Simulation summary

Within r2SCAN ΔSCF on r2SCAN+rVV10 geometries, a surface Zr atom (bonded to 6 O, and to N of the adsorbate; 0.8 Å below the adsorbate-free surface's top heavy atom; one of 2 alike) beside intact adsorbed SiH2(NHtBu)2 on clean monoclinic ZrO2(-111) surface (0.75 nm⁻² coverage) (remark: its lab check passed, but had no case like this; its calibration, in a metal, may not carry over; less sure for a transition metal in a compound) is found to have an EB(Zr 3d5/2) (adsorbate-free surface E_vac = 0, calibrated to one experimental line) of 186.66 eV.